Calculated properties

AM05 predicts that a substitutional Cl impurity at the C site (Cl_C) (site 3 of 8) in 24R-SiC (12.5% Cl substitution) has a calculated electronic gap between occupied and empty levels of 0.000 eV.